First-principles data

At the PBEsol level, a 2D sheet of hafnium(IV) telluride (HfTe₂) shows a mean distance to the nearest neighbour of 2.861 Å, a height between the outermost atoms of 3.566 Å, a lattice constant a of 3.876 Å and a mean distance from the Hf site to its 6 nearest neighbours of 2.861 Å. At the PBE level, Si₄TiZr (F222) (uniaxial [010] strain of +1.6%, laterally clamped) shows a mean distance to the nearest neighbour of 2.609 Å, a shortest distance from Ti to its first shell of neighbours of 2.641 Å and a longest distance from Ti to its first shell of neighbours of 3.325 Å. According to PBEsol, Zr2Cr2WRe (C2/m) (on the lattice of Zr2V2WRe) has a mean distance to the nearest neighbour of 2.748 Å and a mean distance from the Cr site to its 6 nearest neighbours of 2.613 Å. At the PBE+D3(BJ) level, BiSe₄Ta (P6̄m2) (+3% biaxial strain parallel to (0001), zero out-of-plane strain) shows a mean distance to the nearest neighbour of 2.774 Å, a shortest distance from Se to its first shell of neighbours of 2.659 Å and a longest distance from Se to its first shell of neighbours of 2.889 Å. At the PBEsol level, Au2BiS3 (P21/c) (on the lattice of Cu2BiS3) shows a mean distance to the nearest neighbour of 2.352 Å and a mean distance from the Au site to its first shell of neighbours of 2.380 Å. At the r²SCAN level, SnSF2 (P4/mmm) (remark: doubtful) shows a mean distance to the nearest neighbour of 2.156 Å, a lattice constant a of 4.165 Å and a mean distance from the Sn site to its 4 nearest neighbours of 2.082 Å. At the PBE level, WHfO4 (Cmmm) (on the lattice of WRuO4) shows a mean distance to the nearest neighbour of 1.981 Å and a mean distance from the Hf site to its 6 nearest neighbours of 2.030 Å. At the PBEsol level, CoRu₇ (Cmmm) (constrained to the Fe₇Co lattice) shows a mean distance to the nearest neighbour of 2.363 Å and a mean distance from the Ru site to its 8 nearest neighbours of 2.436 Å. At the PBEsol level, N₂NbV (P3̄m1) (constrained to the VMoN₂ lattice) shows a mean distance to the nearest neighbour of 2.075 Å and a mean distance from the Nb site to its 6 nearest neighbours of 2.173 Å. At the PBEsol level, HgIn₂Mg₂Pb (Pm) (-3% biaxial strain parallel to (010), zero out-of-plane strain) shows a mean distance to the nearest neighbour of 3.016 Å, a shortest distance from In to its first shell of neighbours of 3.039 Å and a longest distance from In to its first shell of neighbours of 3.605 Å. According to PBE, Mg₃O₄Zn (R3̄m) (uniaxial [112̄0] strain of +1%, laterally clamped) has a mean distance to the nearest neighbour of 2.130 Å, a shortest distance from Zn to its first shell of neighbours of 2.161 Å and a longest distance from Zn to its first shell of neighbours of 2.174 Å. According to r²SCAN, HgS₆Zn₅ (Pm) (constrained to the HgZn₅Se₆ lattice) has a mean distance to the nearest neighbour of 2.456 Å and a mean distance from the S site to its 4 nearest neighbours of 2.492 Å.